Computed values

When a surface O atom (bonded to H and Si, and to Hf of the adsorbate; level with the adsorbate-free surface's top heavy atom) beside the adsorbed product of the step O-Hf(NEt2)3* → O-HfH(NEt2)2* + EtN=CHMe (earlier: Hf(NEt2)4 binds at O-H and loses NEt2 as HNEt2) on α-cristobalite SiO2(101) with 4.9 single silanols per nm² (coverage 0.61 per nm²) is calculated with r2SCAN ΔSCF on r2SCAN+rVV10 geometries (remark: its lab check passed, but had no case like this; the product may have lower forms), the core-level O 1s binding energy (from the vacuum level of the adsorbate-free surface, calibrated to one measured line) is 538.85 eV, the core-level O 1s binding-energy shift (relative to the substrate's own line) is 0.88 eV, the initial-state part of the O 1s shift (relative to the substrate's own line) is 0.82 eV and the final-state (screening) part of the O 1s shift (relative to the substrate's own line) is 0.06 eV.